[RPBE on r2SCAN geometries] RuTi (space group Pm-3m, No. 221), Fe replacing Ti (Fe_Ti) (remark: not checked against measurements): Fe impurity formation energy, referenced to bulk Fe and bulk Ti = 1.72 eV
[r2SCAN+rVV10] (Ti_MoV_Te) pair in suspended monolayer 2H-MoTe2 (remark: such values missed their lab check): (-/0) thermodynamic transition level above the valence band edge = 0.68 eV, (-/0) thermodynamic transition level below the conduction band edge = 0.49 eV
[ωB97M-V//ωB97X-D3(BJ)] gaseous MgCp(CF3), name: (cyclopentadienyl)(trifluoromethyl)magnesium: Mg(3s) character of the attached electron's orbital at the anion's equilibrium geometry = 60 %, C(2s) character of the attached electron's orbital at the anion's equilibrium geometry = 7 %, C(2p) character of the attached electron's orbital at the anion's equilibrium geometry = 6 %, contribution from outside the free atoms' occupied shells to the extra electron's orbital in the optimised anion = 26 %, rms radius of the added electron's orbital at the anion equilibrium geometry = 2.5 angstrom
[r²SCAN] tungsten-doped Zn2SnO4 (P4122) with W substituting on 3.12% of Zn sites (7.7×10²⁰ cm⁻³), ordered array of neutral impurities, 6 nearest-neighbor O, pure host's r2SCAN lattice, local symmetry 2, spin-orbit coupling neglected (remark: the same calculation in HSE06 missed its lab check): m*_opt ∥ c (undoped host, rigid bands, same n) = 0.403 m_e, optical mass tensor component normal to c for undoped host bands rigidly filled to the same electron density = 0.397 m_e
[r²SCAN] N vacancy near the interface of Si3N4 deposited on the polar faces of Al0.25Ga0.75N, 1.2 Å inside a-Si3N4, from interface 1, the metal face (0001) of Al0.25Ga0.75N against Si3N4 (remark: one site in one model; one charge is only metastable; the glass itself may hold the carrier; the same calculation in HSE06 missed its lab check): +3/+2 CTL relative to the Al0.25Ga0.75N VBM = 0.69 eV, +3/+1 CTL relative to the Al0.25Ga0.75N VBM = 0.42 eV, +2/+1 CTL relative to the Al0.25Ga0.75N VBM = 0.15 eV
[TASK on r2SCAN geometries] cubic SrTiO3 (Pm-3m) with Ta/(Ta+Ti) = 12.5% (2.1×10²¹ cm⁻³), neutral dopants in a periodic supercell, undoped r2SCAN lattice parameters, without SOC (remark: not checked against measurements; forms that distort the whole host were lower): net magnetic moment per dopant = -0.14 μ_B, local magnetization on Ta = -0.01 μ_B, local magnetic moment on the neighbors of Ta = 0.01 μ_B
[ωB97X-D3(BJ)] pre-reaction complex of the gas-phase protolysis MoO2(CH3O)Br + CH3OH → MoO2(CH3O)2 + HBr, 2S+1 = 1: Mo–Br separation for the bond that undergoes scission in the reaction = 2.50 angstrom, molybdenum-bromine bond order from Mayer analysis for the bond that the reaction breaks = 0.86, H–O separation for the bond that undergoes scission in the reaction = 0.97 angstrom, hydrogen-oxygen bond order from Mayer analysis for the bond that the reaction breaks = 0.94, Mo–O separation for the bond created by the reaction = 2.29 angstrom, Mayer bond order (MBO) of the Mo–O bond created during the reaction = 0.30
[LAK on r2SCAN geometries] amorphous In-Ga oxide (In:Ga = 2:1), O atom (bonded to 3 In; to 4 In without the defect; 2.70 Å from the defect) at an O vacancy holding one H (charge -1; as H on metal; the missing O was bonded to 4 In; nearest metals In at 2.0 Å, In at 2.2 Å, In at 2.4 Å, In at 2.6 Å and Ga at 3.4 Å) (remark: such values missed their lab check; a learned potential made the glass; it may ionize in a larger cell; metals trap two of the electrons, and in HSE06 such forms are almost never as stable as charge +1; includes a lasting rearrangement of the glass): C_Q(¹⁷O) = 4.02 MHz